DFT results

| compound | space group | case | functional | remark | result |
|---|---|---|---|---|---|
| Co₂Pd₄Si₃ | Amm2, No. 38 | FM spin arrangement | r²SCAN | doubtful: it includes the strain energy of another functional's geometry | formation energy -0.50 eV per atom |
| t-Te | - | ε = -4.5% along [1-100], all other strain components zero | PBE+D3(BJ) | - | mean NN distance 2.919 Å; minimum first-shell distance around Te 2.919 Å; d_max from Te to its first coordination shell 2.920 Å |